DFT results

amorphous InGaZnO4 of low density (5.53 g/cm³), metal with a share of the trapped electrons at an O vacancy holding one H (charge -1; with two electrons trapped on metals) / LAK on r²SCAN geometries (remark: such values missed their lab check; a learned potential made the glass; some sites may ionize in a larger cell; some sites aren't minima in HSE06; some sites include a lasting rearrangement of the glass; most sites are probably less stable than at charge +1) / mean absolute ⁶⁷Zn NQCC (C_Q) across 10 sites where that atom is Zn: 33.9 MHz / minimum magnitude of the ⁶⁷Zn quadrupolar coupling constant C_Q over 10 sites where that atom is Zn: 18.2 MHz / maximum absolute nuclear quadrupole coupling constant C_Q of zinc-67 among 10 sites where that atom is zinc: 50.6 MHz / 1σ scatter of absolute ⁶⁷Zn C_Q values over 10 sites occupied by Zn: 10.1 MHz